[transition-state theory on HSE06-D3(BJ)//r²SCAN+rVV10] amorphous SiO2 with 4.1×10¹⁴ OH/cm², reaction O-H* + Si2H6 → O-SiH2(SiH3)* + H2, 1.45 nm² slab cell, gas phase at 10 Pa (remark: r2SCAN+rVV10 missed its lab check on sticking probabilities; one patch of a glass that a learned potential made; the slab has a lower form): base-10 logarithm of the per-site net rate in s⁻¹ at 150 °C, assuming no competing reactions = -11.5, base-10 logarithm of the per-site net rate in s⁻¹ at 250 °C, assuming no competing reactions = -9.4, base-10 logarithm of the per-site net rate in s⁻¹ at 350 °C, assuming no competing reactions = -7.9, base-10 logarithm of the per-site net rate in s⁻¹ at 450 °C, assuming no competing reactions = -6.9